compound & space group & functional & energy of formation [eV per atom] \\
\hline
VNb$_{3}$O$_{8}$F$_{4}$ & Pmm2, #25 & DFT (r2SCAN) & -2.98 \\